DFT results

Compound	Symmetry	System	Functional	Minimum principal value of the onsite force-constant tensor Φ_ii of the beryllium atom [eV/Å²]	Intermediate principal on-site spring constant k_mid of beryllium [eV/Å²]	Be self-force constant along the stiffest principal axis [eV/Å²]
Ga1 In1 O4 Zn1	R3m	point defect Be_{Zn}, ordered structure, neutral charge state	DFT-PBEsol	9.2	9.2	10.2
4H-SiC	P63mc	Be on C's site, 4H polytype, quasi-cubic (k) C site, charge -2	DFT-PBEsol	22.3	23.2	23.2